Simulation summary

Task: estimate the PBE result for monoclinic Pb2Hg2SeTe3 [Cm] (+2.4% [010] uniaxial strain, lateral dimensions fixed).
Answer: strain energy per atom 2.696 meV per atom and uniaxial normal stress (compression negative) 1.001 GPa

Q: What does vdW-DF-cx give for rhombohedral zirconium monobromide [R-3m] (+1.6% equibiaxial strain in (0001))?
A: The theoretical band gap is 0.0 eV.

Q: What does PBEsol give for TiNiSi4 [R-3m] (-1% uniaxial strain along [11-20])?
A: The mean atomic volume is 14 A^3/atom.

Q: What does PET-OMat-S+D3(BJ) (machine-learned potential) give for orthorhombic Ba2ZrTiO6 [Pmm2] (at 4 GPa)?
A: The mean atomic volume is 14 A^3/atom.

Task: estimate the PW91 result for InAl2P3 [Pmm2] (-3.6% biaxial strain in the (010) plane).
Answer: theoretical lowest direct band-gap energy E_dir 1.035 eV

Task: estimate the SevenNet-l3i5 (machine-learned potential) result for Pd3Ni3Sn2 [Pmm2].
Answer: K_0 155 GPa

Q: What does PBE give for hexagonal sodium sulfide [P6_3/mmc]?
A: The lattice parameter along the a axis is 4.661 Å, the unit cell dimension c is 6.647 Å, the density is 2.072 g/cc and the average nearest-neighbor distance ⟨d_NN⟩ is 2.848 Å.
In experiments on Na2S (Fm-3m), the density is 1.856 g/cm³ (293 K).

Q: What does CHGNet 0.3.0 (machine-learned potential) give for RhCo [R-3m] (-3% biaxial strain in the (0001) plane)?
A: The mean atomic volume is 12 A^3/atom.